Calculated properties

Task: estimate the r2SCAN result for CsCaCo4P4 (P4/mmm) (remark: the magnetic order is undecided).
Answer: total magnetic moment per atom 0.2 μB per atom

Task: estimate the r2SCAN result for CoGaAl (Pmmm) (remark: the magnetic order is undecided).
Answer: total magnetic moment per atom 0.0 μB per atom

Task: estimate the r2SCAN result for Rb3NaPb4 (Cmcm).
Answer: total magnetic moment per atom 0.0 μB per atom

Q: What does r2SCAN give for KAg5Cd7 (Imm2)?
A: The total magnetic moment per atom is 0.0 μB per atom.

Q: What does r2SCAN+rVV10 give for Pr11Ni4In9 (Cmmm) (remark: 4f moments left out)?
A: The total magnetic moment per atom is 0.0 μB per atom.

Task: estimate the r2SCAN result for In5SnSb3Te (P1).
Answer: total magnetic moment per atom 0.0 μB per atom

Q: What does r2SCAN give for Sr7MgAl12O24Se2 (R3m)?
A: The total magnetic moment per atom is 0.0 μB per atom.

Task: estimate the r2SCAN result for NaLi3GeO4 (I4/m).
Answer: total magnetic moment per atom 0.0 μB per atom

Q: What does r2SCAN+U give for Gd2MoO6 (C2/c) (remark: the magnetic order is undecided)?
A: The total magnetic moment per atom is 0.0 μB per atom.

Q: What does HSE06 give for RbSn3As3 (Pnma)?
A: The total magnetic moment per atom is 0.0 μB per atom.

Task: estimate the HSE06 result for Cd2SiS4 (I-42m).
Answer: total magnetic moment per atom 0.0 μB per atom

Task: estimate the r2SCAN+rVV10 result for SnSb3 (R-3m).
Answer: total magnetic moment per atom 0.0 μB per atom

Task: estimate the r2SCAN+rVV10 result for Fe2P-type Pt2Ge.
Answer: total magnetic moment per atom 0.0 μB per atom

Q: What does HSE06 give for SrMgAs2O7 (P21/c)?
A: The total magnetic moment per atom is 0.0 μB per atom.

Task: estimate the r2SCAN+rVV10 result for Cu2Cd3P10 (R3m).
Answer: total magnetic moment per atom 0.0 μB per atom

Q: What does r2SCAN give for Bi4Ti3O12 (bismuth titanate) (Cc)?
A: The total magnetic moment per atom is 0.0 μB per atom.

Q: What does r2SCAN give for Sc3Ni6Sn5 (Immm)?
A: The total magnetic moment per atom is 0.0 μB per atom.

Q: What does r2SCAN give for CeZnPO (R-3m)?
A: The total magnetic moment per atom is 0.0 μB per atom.

Task: estimate the r2SCAN+rVV10 result for Ag4TeSe2 (P1).
Answer: total magnetic moment per atom 0.0 μB per atom

Q: What does r2SCAN+rVV10 give for C4N6 (Cmce)?
A: The total magnetic moment per atom is 0.0 μB per atom.

Task: estimate the r2SCAN+rVV10 result for Na2TlSb4 (Pbam).
Answer: total magnetic moment per atom 0.0 μB per atom

Q: What does r2SCAN+rVV10 give for AgCr3O8 (C2/m)?
A: The total magnetic moment per atom is 0.0 μB per atom.

Q: What does r2SCAN give for MgPt2Al (P4/mmm)?
A: The total magnetic moment per atom is 0.0 μB per atom.

Q: What does r2SCAN+rVV10 give for Bi2TeO6 (Cmce)?
A: The total magnetic moment per atom is 0.0 μB per atom.